DFT results

At the PBEsol level, wurtzite AlN with In on 4.17% of the cation sites (stress-free, one quasi-random Al46In2N48 cell) shows a static permittivity perpendicular to c (at fixed strain) of 8.42 and a static permittivity along c (at fixed strain) of 9.95.
According to LDA, wurtzite GaN containing 50 at.% scandium relative to total cations (unstressed, disorder represented by a single Ga24Sc24N48 quasirandom cell) (remark: not checked against measurements) has a static permittivity perpendicular to c (at fixed strain) of 11.50 and a static permittivity along c (at fixed strain) of 16.60.
According to r²SCAN+rVV10, wurtzite Al0.75Sc0.25N:Zr with 6.25% cation-site substitution and 2.08% of cation sites vacant for charge compensation ((0001) film, +2% epitaxial strain, one Al32Sc12Zr3N48 SQS supercell) (remark: not checked against measurements) has a static permittivity perpendicular to c (at fixed strain) of 9.96 and a static permittivity along c (at fixed strain) of 16.71.
At the r²SCAN+rVV10 level, wurtzite GaN containing 41.7 at.% lanthanum relative to total cations (unstressed, disorder represented by a single Ga28La20N48 quasirandom cell) (remark: not checked against measurements) shows a static permittivity perpendicular to c (at fixed strain) of 21.23 and a static permittivity along c (at fixed strain) of 21.71.